First-principles data

CsTc(O₂)₂NCl (P2₁2₁2₁, No. 19)
functional: DFT-HSE06
calculated band gap E_g: 4.17 eV

CsCdZnF₆ (Imma, No. 74)
functional: DFT-HSE06
calculated band gap E_g: 0.00 eV

BaBeUN3 (P21/m)
functional: DFT-HSE06
calculated band gap E_g: 2.33 eV

CaBiGa₂O₆ (R3, No. 146)
functional: DFT-HSE06
calculated band gap E_g: 1.04 eV

Nd₄PmTm₃Se₈ (R3̄m, No. 166)
functional: DFT-HSE06
remark: 4f levels left out
calculated band gap E_g: 0.00 eV

Na2BaSiO4 (I-42m)
functional: DFT-HSE06
calculated band gap E_g: 5.74 eV

Sr₂CaSnH₂ (Cmcm, No. 63)
functional: r2SCAN+rVV10
calculated band gap E_g: 0.54 eV

La₂CuInSe₄ (Cmcm, No. 63)
functional: DFT-HSE06
calculated band gap E_g: 1.36 eV

K2AcBiS4 (P2/m)
functional: r2SCAN+rVV10
calculated band gap E_g: 2.32 eV

La₃O₂N (Pnma, No. 62)
functional: DFT-HSE06
calculated band gap E_g: 0.00 eV

Ca₃PdZn (P2₁/m, No. 11)
functional: DFT-r2SCAN
calculated band gap E_g: 0.00 eV

Fr₂Tl₃Cl₅ (C2/m, No. 12)
functional: DFT-HSE06
calculated band gap E_g: 3.80 eV

(NH₄)₂V(NH₃)Cl₅ (Pnma, No. 62)
functional: DFT-HSE06
calculated band gap E_g: 2.99 eV

TbPt₂Sn (P6₃/mmc, No. 194)
functional: DFT-r2SCAN
remark: 4f levels left out
calculated band gap E_g: 0.00 eV

Ni2Pd4Pt3 (C2/m)
functional: DFT-HSE06
calculated band gap E_g: 0.00 eV

SrIrAl (Pbcm, No. 57)
functional: DFT-r2SCAN
calculated band gap E_g: 0.00 eV